Simulation summary

r²SCAN predicts that cleavage through a sheet of interstitial H in the (0001) plane of Ru (space group P63/mmc) (5.26 H per nm² or 1 per 3 primitive cells of the plane, neutral cell, cut between atomic planes 2.13 Å apart) has a tensile stress across the cleavage plane when rigidly opened by 0.25 Å of 29.8 GPa, a tensile stress across the cleavage plane when rigidly opened by 0.45 Å of 35.1 GPa, a tensile stress across the cleavage plane when rigidly opened by 0.51 Å of 35.4 GPa, a tensile stress across the cleavage plane when rigidly opened by 0.65 Å of 34.5 GPa, a tensile stress across the cleavage plane when rigidly opened by 0.9 Å of 29.9 GPa and a tensile stress across the cleavage plane when rigidly opened by 1.4 Å of 17.8 GPa.